Simulation summary

With DFT-r2SCAN, we obtain for Ag on the Al site at the (101)[010] symmetric tilt grain boundary in θ-CuAl2 (substituting for Al 3.5 Å from the boundary plane, one solute atom per 0.92 nm²) (remark: not checked against measurements; a lower structure of the clean boundary exists) a segregation energy from substitutional solution in the CuAl2 bulk (negative when the solute is bound) of -0.05 eV.
Calculations on SiHF2* → SiF2* + H* on C49 TiSi2(021) (Si-terminated, a < c < b setting) with rev-vdW-DF2 (remark: the barrier may be too low, as DFT didn't follow the whole path) yield a r(Si···H) of the scissile bond in the transition structure of 2.18 angstrom, a magnitude of the imaginary vibrational wavenumber at the saddle point, slab kept rigid of 227 cm^-1, a net Bader charge of the adsorbate at the transition state of -0.71 e and a ZPE difference between transition state and initial state of -0.09 eV.
Calculations on S on C's site in 3C-SiC (F-43m) (charge +2, no free-carrier scattering, 1e20 defects/cm³) with r²SCAN + T-matrix and Boltzmann transport (remark: this method missed its lab check on dopants that give free carriers; the defect's scattering is probably a little low; may not be converged in the phonon mesh) yield a phonon thermal conductivity at 300 K with defect-induced force-constant changes but no mass difference of 372 W/(m K).
With HSE06-D3(BJ)//r²SCAN+rVV10 with a CCSD(T) cluster correction, we obtain for the etch step (*Si)2Si(OH)2 + H2O(g) + H2O(g) → (*Si)Si(OH)3 + *SiH + H2O(g) (H2O breaking the Si-Si back bond, with a second H2O as the proton's relay; once the site has reacted with 1 H2O) on Si(111) with one H bonded to every outermost Si atom (1.15 nm² cell) (remark: not checked against measurements) a combined adsorption energy of the two reactant molecules before reaction (negative = exothermic) of -0.87 eV.
With r²SCAN with semicore states, we obtain for amorphous In-Ga-O with In:Ga = 1:1 (defect-free) (remark: such values missed their lab check; a learned potential made the glass) a mean size of the quadrupole coupling C_Q of ⁷¹Ga (highest of 4 quenched samples) of 18.9 MHz and a scatter (1σ) of the mean size of the quadrupole coupling C_Q of ⁷¹Ga (over 4 quenched samples) of 1.0 MHz.
With HSE06 on r²SCAN+rVV10 geometries, we obtain for polar orthorhombic (Pca21) HfO2 with Ca on 3.12% of the cation sites and compensating vacancies on 1.56% of the O sites ((111) film at +3% biaxial strain, one quasi-random Hf31CaO63 cell, uniform polarization reversal with oxygen crossing the cation planes, through Pbcm) (remark: not checked against measurements) a transition-state energy for polarization switching, relative to the initial polar state of 196.5 meV per formula unit.
Calculations on the reaction Si(CH3)3(OC(CF3)(CHC(CF3)(O)))* → hfac* + Si(CH3)3* on Ir(111) (hfac: hexafluoroacetylacetonate) with RPBE//rev-vdW-DF2 (remark: the reactant is unbound in this method, so this means little) yield a barrier height from the adsorbed reactant to the transition state of 1.34 eV.
Calculations on the second transition state in the aqueous cleavage of the Si-Si bond of SiH(SiH3)2-SiH3 (a cluster model of silicon) by water (3 further explicit waters, in pure water, direct path with no adduct; at this point: 2 H transfers) with B3LYP-D4/C-PCM yield a length of the Si–Si bond to the leaving group of 3.983 angstrom and an imag. freq. (abs. value) of 859 cm^-1.
Calculations on gaseous CoF2Cl (name: chlorodifluorocobalt) with B2GP-PLYP-D3(BJ)//ωB97X-D3(BJ) (remark: not checked against measurements) yield a VIE of 12.33 eV and an adiabatic electron affinity Eea of 4.24 eV.
With r²SCAN+rVV10, we obtain for the etch step (*Ge)2(*SiCl)GeCl + HCl(g) → (*Ge)2GeCl2 + *SiHCl (HCl breaking the Ge-Si dimer bond) on Si0.5Ge0.5(100)-(2×1):Cl (one Cl per dimer atom) (at the Ge that starts bonded to Cl at 2.16, Ge at 2.44, Ge at 2.45 and Si at 2.47 Å, whose 2.47 Å bond breaks, 1.22 nm² cell) (remark: one random arrangement of the alloy) a change in outward dipole moment per cell from the initial surface to the transition state of -0.14 e Å, a net charge on the reacting Si atom at the transition state from Hirshfeld population analysis of 0.17 e, a net charge on the reacting Ge atom at the transition state from Hirshfeld population analysis of 0.19 e, a net charge on the reacting Cl atom at the transition state from Hirshfeld population analysis of -0.21 e, a net charge on the reacting H atom at the transition state from Hirshfeld population analysis of -0.05 e and a dipole change Δμ per cell along the outward surface normal (adsorbed-product state minus starting surface) of -0.01 e Å.
With ωB97X-D3(BJ), we obtain for an intermediate of the gas-phase protolysis Ti(N(CH3)2)3Cp + HCl → Ti(N(CH3)2)2CpCl + HN(CH3)2 (singlet, whose only reacting bonds are the old Ti-N and the new H-N, off the path) a r(H–N) for the bond made in the reaction of 1.07 angstrom and a hydrogen-nitrogen bond order from Mayer analysis for the bond that the reaction forms of 0.75.
Calculations on C2H5* → CH3CH* + H* on the Si-terminated tetragonal MoSi2(112) surface with harmonic transition-state theory on RPBE//rev-vdW-DF2 (remark: the barrier may be too low, as DFT didn't follow the whole path) yield a log10(kf/s⁻¹) at 200 °C of -4.6, a log10(kf/s⁻¹) at 300 °C of -1.6, a log10(kf/s⁻¹) at 400 °C of 0.5 and a common logarithm of the rate constant of the back reaction in s⁻¹ per site, at 300 °C and unit coverages of 3.4.
With r²SCAN+rVV10, we obtain for RuO4 adsorbed on a full inhibitor layer of isopropanol (bound by iPrOH → C3H7O* + ½ H2; 3.8 per nm²) on bare Ru(0001) surface (1.57 nm² cell) (remark: the inhibitors move aside, over an unknown barrier) a shortest adsorbate–surface O–Ru distance (O of the adsorbate, Ru of the surface) of 1.93 angstrom, a precursor Ru height relative to the top of the undisturbed layer (highest heavy atom) of -1.2 angstrom and a Bader net charge of the adsorbate of -1.71 e.
With r²SCAN with a full core hole, we obtain for an O atom (neighbours Ga at 1.87 Å (which has 3 O), Ga at 1.87 Å (4 O), Ga at 1.94 Å (5 O); 2.42 Å from the defect) at an O vacancy (charge 0; the missing O was bonded to 3 Ga; nearest metals Ga at 1.3 Å, Ga at 1.7 Å, Ga at 3.0 Å, Ga at 3.2 Å and Ga at 3.3 Å) in Ga2O3 with an amorphous structure (1 eV broadening, energy scale calibrated to ZnO's measured peak) (remark: such values missed their lab check; a learned potential made the glass; includes a lasting rearrangement of the glass) an E_onset (O K-edge, σ = 0.25 Mb) of 532.78 eV, an O K-edge XAS centroid (528–548 eV) of 538.86 eV, a photon energy of the 1st of 4 absorption maxima at the oxygen K edge of 535.1 eV, an energy of the 2nd of 4 peaks in the O K-edge XANES of 537.0 eV, an E_peak (O K-edge absorption, peak 3 of 4) of 539.3 eV and an E_peak (O K-edge XAS, peak 4 of 4) of 544.2 eV.
Calculations on InPtLi2 (F-43m, no. 216) (r2SCAN structure) with LAK yield a Sharvin conductance per unit area through the (001) plane of 0.820 ×10¹⁵ S/m², a Sharvin conductance per unit area through the (110) plane of 0.781 ×10¹⁵ S/m² and a Sharvin conductance per unit area through the (111) plane of 0.786 ×10¹⁵ S/m².
With transition-state theory on optB88-vdW//r²SCAN+rVV10 (no better than guessing on published processes), we obtain for the initial uptake of methoxo(methyl)bis(methylcyclopentadienyl)hafnium with no inhibitor on Si(100)-(2×1), with one H on each dimer atom versus amorphous SiO2 with 4.1 OH per nm² (precursor at 10 Pa) (remark: r2SCAN+rVV10 missed its lab check on sticking probabilities; first steps on ideal surfaces, not a film's selectivity; one patch of a glass that a learned potential made; the reference surface relaxed to a lower form; the slab has a lower form; this approach missed its lab check on selectivity; uptake on H-terminated Si may be too low) a log10(uptake rate on H-terminated Si / uptake rate on SiO2) at 150 °C of -12.7, a log10(uptake rate on H-terminated Si / uptake rate on SiO2) at 250 °C of -11.3 and a log10(uptake rate on H-terminated Si / uptake rate on SiO2) at 350 °C of -10.3.
With HSE06 on r²SCAN+rVV10 geometries, we obtain for a perovskite cell of 8 CaTiO3 units with 2 of its titanium atoms replaced by tin (one quasi-random cell, stress-free) (remark: not checked against measurements) an energy with respect to 0.75 CaTiO3 + 0.25 CaSnO3 in their perovskite phases of 33.1 meV per formula unit.
With ωB97M-V/C-PCM//B3LYP-D4, we obtain for hydrolytic cleavage of the silicon–oxygen bond of the SiO2 model compound SiF3-OSi(OH)2F by H3O⁺ in aqueous acid (3 further explicit waters, etchant at 1 mol/L, associative path) (remark: this method missed its lab check; probably too high, as the hydronium must stay beside the bond) a Δ‡G at 25 °C (greatest increase from the reactants or any preceding local minimum) of 89.2 kJ mol⁻¹ and a log10 of the reaction rate per bond in 1/s from the Eyring equation at 25 °C with 1 M etchant of -2.8.
Calculations on tetragonal (P42/nmc) Hf0.5Zr0.5O2 with Be on 9.38% of the cation sites and compensating vacancies on 4.69% of the O sites (stress-free, one quasi-random Zr15Hf14Be3O61 cell) with r²SCAN+rVV10 yield a mean Bader charge on Be atoms of 1.76 e, a mean Bader charge on Hf atoms of 2.73 e, a mean Bader charge on Zr atoms of 2.69 e and a mean Bader charge on O atoms of -1.37 e.
Calculations on Al0.75Sc0.25N (wurtzite), La content 16.7% of cation sites ((0001) film at +1% biaxial strain, one quasi-random Al28Sc12La8N48 cell, lowest unconstrained path found for polarization reversal in 48 formula units) with HSE06 on r²SCAN+rVV10 geometries (remark: not checked against measurements) yield a transition-state energy for polarization switching, relative to the initial polar state of 22.5 meV per formula unit.
With r²SCAN+rVV10, we obtain for polar orthorhombic (Pca21) Hf0.5Zr0.5O2 with La on 12.5% of the cation sites and compensating vacancies on 3.12% of the O sites (stress-free, one quasi-random Hf14Zr14La4O62 cell) a mean Bader charge on La atoms of 2.15 e, a mean Bader charge on Hf atoms of 2.72 e, a mean Bader charge on Zr atoms of 2.67 e and a mean Bader charge on O atoms of -1.36 e.
Calculations on the elementary step Hf(NH2)I4* → Hf(NH)I4* + H* at the Hf/N-terminated (100) surface of HfN with RPBE//rev-vdW-DF2 (remark: the program warned about an electronic state) yield a barrier height from the adsorbed reactant to the transition state of 1.37 eV.
Calculations on an O atom (bonded to 4 In; 3.06 Å from the defect) at interstitial H (charge +1; as a hydroxyl; nearest metals In at 2.5 Å, In at 2.6 Å, In at 2.6 Å, In at 2.9 Å and In at 3.1 Å) in amorphous In-Ga-Zn oxide (In:Ga:Zn = 10:1:1) with DFT-r2SCAN (remark: not checked against measurements; a learned potential made the glass; without the cell's charged background, about 0.2 eV higher per unit of positive charge; with the core hole its sign may differ) yield an O 1s XPS binding energy shift (initial-state approximation) referenced to the mean of all O sites in the defect-free film of -0.04 eV and an O 1s binding energy shift in the initial-state approximation, relative to the same atom without the defect of -0.12 eV.
With PBEsol on r²SCAN geometries, we obtain for an extra Sn atom in organosilicate glass (SiCOH) with CH2 as a quarter of its bridges (mean over cells' lowest sites) (remark: not checked against measurements; the glass is a bond-switching model) an E(+2/+1) - E_VBM of 1.41 eV and an E(+1/0) - E_VBM of 1.84 eV.
With rev-vdW-DF2//r²SCAN+rVV10, we obtain for the reaction AlI* + F* + SiI4(g) → AlI2* + SiFI3(g) at a top Al atom (originally bonded to 2 O and 2 F) on F-covered amorphous Al2O3 (7.2 F atoms/nm²) (1.11 nm² cell) (remark: not checked against measurements; a state may be metastable; one patch of a glass that a learned potential made; the surface is metastable, as it has a lower form) a reaction energy of the ligand's uptake of -0.03 eV.
With harmonic transition-state theory on optB88-vdW//rev-vdW-DF2, we obtain for the reaction CH3OH* → CH3* + OH* on Mo/N-terminated β-Mo2N(001) (remark: the same calculation in rev-vdW-DF2 missed its lab check on barriers) a log10(kf/s⁻¹) at 200 °C of 0.7, a log10(kf/s⁻¹) at 300 °C of 2.9, a log10(kf/s⁻¹) at 400 °C of 4.4, a common logarithm of the rate constant of the back reaction in s⁻¹ per site, at 300 °C and unit coverages of -6.4 and a log10 γ at 300 °C, γ = reaction probability per gas-surface collision of -4.8.
Calculations on Mn at the Σ11 (113)[1-10] symmetric tilt grain boundary in bcc Mo (one solute atom per 0.99 nm²) with DFT-r2SCAN (remark: not checked against measurements) yield a solute energy at the most stable free-surface site on either side of the fracture, relative to substitutional solution in bulk Mo (negative = segregates) of -1.01 eV.
Calculations on Al on Ga's site at the threading screw (c-type) dislocation in GaN (P63mc) (Burgers vector [0001], line along [0001], lowest core structure found, one defect per 10.4 Å of line) with DFT-r2SCAN yield a shortest bond length of Al at the dislocation core in the 0 charge state of 1.86 angstrom, a q_Löwdin(Al) at the dislocation core, defect charge q = 0 of 1.10 e, a distance of the lowest-energy site from the dislocation core centre, charge state 0 of 4.0 angstrom and an excess Voronoi volume of its most stable site in the clean dislocation core, for charge state 0 of -3.5 %.
With r²SCAN+rVV10, we obtain for the reaction O-H* + Ta(NMe2)5 → O-Ta(NMe2)4* + HNMe2 (Ta(NMe2)5 = pentakis(dimethylamido)tantalum) at a full inhibitor layer of acetic acid (bound by AcOH + OH* → C2H3O2* + H2O; 3.4 per nm²), less one molecule per cell, on amorphous SiO2 with 4.1×10¹⁴ OH/cm² (1.45 nm² cell) (remark: not checked against measurements; one patch of a glass that a learned potential made; the slab has a lower form) a reaction energy from the separated reactants to the adsorbed products of -0.62 eV and an energy of the separated products relative to the separated reactants of -1.27 eV.
Calculations on rutile TiO2–SiO2 with (001) superlattice ordering (3 and 3 cation planes in turn, stress-free, space group Amm2, the ideal rutile cell's axes a ≤ b) with PBEsol on r²SCAN+rVV10 geometries (remark: not checked against measurements) yield an average oxygen Born charge along a of -2.41 e, a bb component of the Born effective charge tensor averaged over O sites of -2.41 e and a mean O Born charge Z* parallel to the c axis of -2.71 e.
With transition-state theory on optB88-vdW//r²SCAN+rVV10 (no better than guessing on published processes), we obtain for the initial uptake of Mo(CO)6 after the inhibitor benzotriazole (100 Pa; a layer with a one-molecule gap in each cell wherever it stays) on clean (110) surface of molybdenum in comparison with amorphous SiO2 bearing 4.1 OH per square nanometer (precursor at 10 Pa) (remark: r2SCAN+rVV10 missed its lab check on sticking probabilities; first steps on ideal surfaces, not a film's selectivity; one patch of a glass that a learned potential made; the slab has a lower form; this approach missed its lab check on selectivity; uptake on Mo(110) may be too high; uptake on SiO2 may be too low) a log10 uptake rate on Mo(110) minus log10 uptake rate on SiO2 at 150 °C of 7.1, a log10 uptake rate on Mo(110) minus log10 uptake rate on SiO2 at 250 °C of 9.5 and a log10 uptake rate on Mo(110) minus log10 uptake rate on SiO2 at 350 °C of 8.5.
With RPBE, we obtain for Al3Ru2 (I4/mmm, no. 139) (remark: not checked against measurements) a squared Drude plasma frequency (ħω_p)² along a of 21.8 eV² and a ħ²ω_p² (Drude, E ∥ c) of 8.22 eV².